r²SCAN+rVV10 predicts that tricarbonyl(trimethylenemethane)ruthenium adsorbed on Mo(110) (clean surface) (1.12 nm² cell) (remark: the adsorbed molecule has a nearly broken bond) has a ΔE_ads for the molecularly adsorbed state (negative = stable) of -5.73 eV.
r²SCAN gives the Cl_O defect in a-In-Ga-O (In/Ga = 1/2) (mean over sites, Fermi level at the conduction band minimum, against ½Cl2 and ½O2) (remark: a learned potential made the glass; not checked against measurements) a formation energy in charge state +1 of 1.87 eV.
GGA-PBEsol gives Ce-alloyed polar Pca2₁ ZrO2 with Ce on 6.25% of cation sites ((111) film at 0% biaxial strain, one quasi-random Zr30Ce2O64 cell) (remark: not checked against measurements) an average clamped static dielectric constant of 27.9, an out-of-plane static dielectric constant at fixed strain of 28.0, a mean high-frequency relative permittivity of 5.68, a static dielectric constant along the long a axis at fixed strain of 23.7, a clamped static relative permittivity along b of 30.1 and an εc at fixed strain (static, polar axis) of 29.7.
LAK on r²SCAN geometries gives an O atom (bonded to 2 In and 1 Ga; 3.04 Å from the defect) at interstitial H (charge +1; as a hydroxyl; nearest metals In at 2.5 Å, In at 2.6 Å, In at 2.8 Å, In at 2.9 Å and In at 2.9 Å) in amorphous oxide with a metal composition of In:Ga:Zn = 10:1:1 (remark: such values missed their lab check; a learned potential made the glass; the structure isn't a minimum in HSE06; includes a lasting rearrangement of the glass) a ¹⁷O quadrupolar coupling constant C_Q of 3.37 MHz.
r²SCAN+rVV10 predicts that an unsupported (111) nanosheet comprising 5 cationic layers of orthorhombic Pca21-Hf0.5Zr0.5O2 (polar axis c, Hf and Zr in alternate planes, with 1 H2O taken up on each face and 1 × (H⁺ taken off on the positive face and H⁺ added on the negative face) per 45 Å² cell) (remark: not checked against measurements) has a percent change in the distance between cation planes 1 and 2 with respect to the bulk (counting from the positively polarized surface) of 0.4 %, a percent change in the distance between cation planes 2 and 3 with respect to the bulk (counting from the positively polarized surface) of -0.3 %, a percent change in the distance between cation planes 3 and 4 with respect to the bulk (counting from the positively polarized surface) of -0.1 % and a percent change in the distance between cation planes 4 and 5 with respect to the bulk (counting from the positively polarized surface) of -0.2 %.
r²SCAN ΔSCF on r²SCAN+rVV10 geometries gives a surface O atom (bonded to H and Si, and to Hf of the adsorbate; donating an H bond to Cl; level with the adsorbate-free surface's top heavy atom; one of 2 alike) beside the adsorbed product of the step O-H* + HfCl4 → O-HfCl3* + HCl on α-quartz SiO2(10-10) with 7.6 vicinal silanols per nm² (coverage 0.76 per nm²) (remark: its lab check passed, but had no case like this; the product may have lower forms) an O 1s binding energy (referenced to the vacuum level of the adsorbate-free surface, calibrated to one measured line) of 538.95 eV, an O 1s relative binding energy (substrate line set to zero) of 0.83 eV, an initial-state O 1s chemical shift referenced to the substrate signal of 0.65 eV and an O 1s XPS shift due to final-state effects, measured from the substrate's own peak of 0.18 eV.
r²SCAN predicts that near-interfacial V_O in an amorphous HfO2/InGa3Zn2O8 bilayer, both layers amorphous (0.9 Å into the amorphous HfO2 from interface 2, total charge +2, reaction: H in the O vacancy + H on a nearby anion → the vacancy + H2) (remark: one path at one site in one model; not checked against measurements) has a forward activation energy of 1.48 eV, a barrier height for the reverse reaction of 0.38 eV and a reaction energy ΔEr (EFS − EIS) of 1.10 eV.
r²SCAN+rVV10 gives hydroxylated rutile SnO2(110), with 4.7 terminal OH and 4.7 bridging OH per nm², after adsorbing 3.1 HCl per nm² (1.29 nm² cell) (remark: sensitive to the slab's thickness) a mean Bader charge of lifted surface O bonded to 1 H from the added atoms, before modification of -1.24 e and a ⟨q_Bader⟩ after modification, lifted surface O bonded to 1 added H of -1.19 e.
ωB97M-V//ωB97X-D3(BJ) gives the gas-phase dissociation TeBr2⁺ → TeBr + Br⁺ (remark: not checked against measurements) a 0 K dissociation energy of 5.06 eV.
r²SCAN on an unrelaxed geometry taken from a crystal gives gaseous Ti2(C3H9NSi)2(C5H4Me)2Cl2 (C3H9NSi has SMILES C[Si](C)(C)[N-2]) (from the crystal with space group P-421c, 4 formula units per primitive cell) an energy of the S = 1 state relative to the S = 0 state of 200 kJ/mol, an energy of the S = 2 state relative to the S = 0 state of 524 kJ/mol and an energy of the S = 3 state relative to the S = 0 state of 929 kJ/mol.
r²SCAN on r²SCAN+rVV10 geometries predicts that one He atom in SiO2 (amorphous, Si:OH = 6:1, model formula Si36O75H6) (at one cell's bottleneck, centred 2.49 Å from the nearest atom of the undisturbed glass, closest contact He to O 2.55 Å) (remark: not checked against measurements; the glass is a bond-switching model) has an overall permeation barrier along the optimal minimum-energy path (MEP) through the glass, referenced to the isolated gas species of 0.09 eV and a bottleneck energy of the easiest diffusion path through the glass, relative to the most stable site of 0.11 eV.
rev-vdW-DF2 gives the elementary step RuH(PF3)* + * → RuH* + PF3* on Ru(0001) (remark: the barrier may be far too high, as the path may not begin at the reactant's lowest pose; the path may not begin at the reactant's pose; the saddle is mainly another motion than the bond's breaking) a Ru-F separation at the saddle point for the dissociating bond of 2.27 Å, an absolute value of the transition-state imaginary frequency, frozen slab of 38 cm⁻¹, a net Bader charge of the adsorbate at the transition state of -0.18 e and a ZPVE correction to the forward barrier height of -0.01 eV.
r²SCAN predicts that an O atom (bonded to 2 In and 1 Ga at 1.84 to 2.32 Å) in a-InGaO (In:Ga = 3:1) (defect-free, quenched sample 2) (remark: such values missed their lab check; a learned potential made the glass) has a ¹⁷O quadrupolar coupling constant C_Q of 4.41 MHz and an electric field gradient asymmetry parameter of 0.51.
r²SCAN predicts that interstitial Pd in PdAl (space group P213) (remark: not checked against measurements) has a migration volume ΔVm of 0.5 Å³, an effective attempt frequency ν* from the Vineyard formula of 2.8 THz and an imaginary mode frequency at the transition state (absolute value) of 1.6 THz.
r²SCAN+rVV10//rev-vdW-DF2 predicts that decomposition of adsorbed Ti(NH)Br2 to adsorbed TiBr2 and adsorbed NH on N/Ti-terminated TiN(100) (remark: the same calculation in rev-vdW-DF2 missed its lab check; the saddle has no imaginary mode on a rigid slab; the barrier may be too low, as DFT didn't follow the whole path) has an activation barrier relative to the adsorbed reactant of 2.64 eV.
HSE06 on r²SCAN geometries predicts that an O atom (neighbours Zn at 1.97 Å (which has 4 O), Zn at 2.07 Å (5 O), In at 2.17 Å (6 O), In at 2.24 Å (6 O); H at 2.12 Å; 2.12 Å from the defect) at interstitial H (charge 0; as H on metal; nearest metals Zn at 1.7 Å, Zn at 2.1 Å, Zn at 2.8 Å, Zn at 3.0 Å and Zn at 3.1 Å) in a-InZnO (In:Zn = 1:3) (remark: a learned potential made the glass; the structure isn't a minimum in HSE06; this form is never the stable one in HSE06) has a ¹⁷O isotropic hyperfine coupling constant of -56.0 MHz, a principal value of A(¹⁷O) with the smallest magnitude of -36.0 MHz, an oxygen-17 principal hyperfine parameter A of intermediate magnitude of -37.0 MHz and a principal value of A(¹⁷O) with the largest magnitude of -95.0 MHz.
ωB97M-V//ωB97X-D3(BJ) gives gaseous ZrCl2(NEt2) (name: dichloro(diethylamido)zirconium) a Zr(4d) character of the hole left by vertical ionisation of 70 %, a Zr(5s) character of the hole left by vertical ionisation of 25 %, a proportion of the orbital losing an electron on vertical ionization that is not described by the free atoms' occupied shells of 5 % and a r_rms of the orbital vacated on vertical ionisation of 1.6 Å.
r²SCAN+rVV10 with HSE06 band edges + a polaron self-interaction correction gives a substitutional silicon impurity at the nitrogen site (Si(N)) in hexagonal BN (remark: may be too deep; the host's gap may be too narrow; this method missed its lab check) an acceptor level (0/1-) above Ev of 3.03 eV and an acceptor level (0/1-) below Ec of 2.48 eV.
ωB97M-V//ωB97X-D3(BJ) predicts that gaseous CH2CHCF2 (remark: not checked against measurements) has an adiabatic EA of 0.66 eV.
r²SCAN + Landauer transport predicts that Ru at the Σ9 (221)[1-10] symmetric tilt grain boundary in fcc Cu (substituting for Cu, 1.3 solute atoms per nm²) (remark: this method missed its lab check on pure metals' clean boundaries; the solute hardly binds there; the solute's site lies off the boundary plane; may not be converged) has a solute-induced increase in specific grain boundary resistance of 0.173 fΩ m², a resistance-area product of 0.422 fΩ m², a 1 − T̄ (T̄ = mean electron transmission probability) of 32.5 % and a ballistic Landauer conductance per unit area of 0.7691 ×10¹⁵ S/m².
transition-state theory on HSE06-D3(BJ)//r²SCAN+rVV10 predicts that HfCl4 adsorbed on a full inhibitor layer of butanethiol (bound by BuSH + OH* → C4H9S* + H2O; 5.7 per nm²), less one molecule per cell, on OH-terminated wz-CoO(0001), 5.7 bridge-bonded OH per nm², a model for cobalt's native oxide (1.40 nm² cell) (remark: not checked against measurements; with estimated vibrations) has an Arrhenius activation energy of molecular desorption at 250 °C of 1.06 eV, a log10 of the rate coefficient for molecular desorption in s⁻¹ at 150 °C of 4.1, a log10 of the rate coefficient for molecular desorption in s⁻¹ at 250 °C of 6.5 and a log10 of the rate coefficient for molecular desorption in s⁻¹ at 350 °C of 8.2.
LDA gives the Sr2TiO4 member of the Ruddlesden-Popper homologous series ((001) film clamped to the lattice of LaNiO3, space group I4/mmm, the ideal Ruddlesden-Popper cell's axes a ≤ b) (remark: not checked against measurements) a length of lattice vector a of 3.759 Å, a unit cell parameter b of 3.759 Å, a unit cell parameter c of 12.542 Å, a V per formula unit of 88.60 Å³ and an average bond angle at the anions bridging octahedra of 180.0 °.
scalar-relativistic r²SCAN predicts that an isolated pair of neutral V and Tc atoms (lowest electronic state found, classical scattering by the repulsive part of the potential, by centre-of-mass energy) (remark: not checked against measurements) has a cross section for momentum transfer at an energy of 100 eV of 3.49 Å², a cross section for momentum transfer at an energy of 300 eV of 2.32 Å², a cross section for momentum transfer at an energy of 1000 eV of 1.34 Å² and a cross section for momentum transfer at an energy of 3000 eV of 0.688 Å².
rev-vdW-DF2 with spin-orbit coupling gives a 3-layer stack of H-MoTe2 in AbA CaC AbA stacking (sites lettered from the bottom, anions in capitals, doped by two symmetric gates, carriers at 300 K, atoms held fixed, steps are vacuum above minus below, each extrapolated to the plane midway between the outermost atoms) (remark: the same calculation in r2SCAN+rVV10 missed its lab check) a ΔV at ne = 3×10¹³ cm⁻² of 0.0 mV.